DFT results

monoclinic NiSi₂P₃ (Cm, #8); r2SCAN; volume: 17.1 Å³/atom
tetragonal Ni₄Cd₃Al (I4/mmm, #139), same cell size and shape as Pd₄Cd₃Al; r2SCAN (remark: doubtful); bulk modulus: 55 GPa
Co3Si (Fm-3m), on the lattice of Ru3Si; HSE06; computed band gap: 0.00 eV [experimental value: unstrained Co3Si (phase not stated): band gap 0 eV (metallic, no gap)]
tetragonal Hf₅W₄ (I4/mmm, #139); PBEsol; volume: 18.5 Å³/atom
tetragonal HoAs₂O₄Cl (P4/mmm, #123); SevenNet-0 (machine-learned potential); volume: 15.0 Å³/atom
monoclinic Zr₂Ir₂Al₃Ga (Cm, #8); LDA; density of states within about 0.2 eV of the Fermi level: 0.502 states/eV per atom
rhombohedral B₂PAs (R3m, #160), -2.4% (101̄0) biaxial strain; GFN1-xTB (tight binding); electron effective mass: 0.40 m_e
Li3TaNb2Co3Al3 (Cc); r2SCAN (remark: doubtful: the gap is so narrow that the bands may be inverted); hole mass (harmonic mean over directions): 0.861 m_e
monoclinic InSb₂Se₄ (Cm, #8), Cm ordering; optB88-vdW; density of states within about 0.4 eV of the Fermi level: 0.340 states/eV per atom
cubic YTiF₆ (Fm3̄m, #225), +1% (110) biaxial strain; HSE06; computed band gap: 3.09 eV
monoclinic CsAlTe₂ (C2/c, #15); PBEsol; formation energy: -0.80 eV/atom
cubic Rb₃CoH₆ (Fm3̄m, #225), +1.2% (111) biaxial strain; PBEsol; computed band gap: 1.86 eV
ZrVO4 (P2/c), spins ferromagnetic; r2SCAN; formation energy: -3.22 eV/atom
monoclinic Ag₄AlGa₃S₈ (C2, #5); r2SCAN; volume: 21.4 Å³/atom
trigonal Cs₂La₂TeSe₃ (P3m1, #156); r2SCAN; formation energy: -2.01 eV/atom
CsAgPtF6 (P312); PET-MAD-S 1.6 (machine-learned potential); formation energy: -1.92 eV/atom
rhombohedral MgMoN₂ (R3̄m, #166); PBEsol; lowest optical phonon at the zone centre (negative if imaginary): 197.4 cm⁻¹
monoclinic Al₅N₃As₂ (C2, #5); HSE06; electron effective mass: 0.29 m_e
triclinic Pt₇Co₄ (P1̄, #2); LDA; spin polarisation near the Fermi level: -44.87 %; largest spin moment on one atom: 1.903 μB
monoclinic WPSe₅ (C2/c, #15); r2SCAN; formation energy: -0.08 eV/atom
Fe5Ga2Si (I4/mmm), +1.5% biaxial strain in the (001) plane; r2SCAN; density of states within about 0.2 eV of the Fermi level: 0.956 states/eV per atom; spin polarisation near the Fermi level: -52.64 %; largest spin moment on one atom: 2.575 μB
Zn2Cd2SeTe3 (Amm2); HSE06; computed smallest direct gap: 1.381 eV; median energy of the optical transitions: 5.332 eV
monoclinic Hf₂TiS₆ (C2/m, #12), same cell size and shape as Hf₂TiSe₆; r²SCAN+D3(BJ); mean distance to the nearest neighbour: 2.506 Å; mean distance from the S site to its 3 nearest neighbours: 2.532 Å
tetragonal MnFe₂PtPd₂ (P4mm, #99); r2SCAN; density of states within about 0.4 eV of the Fermi level: 0.632 states/eV per atom; largest spin moment on one atom: 4.161 μB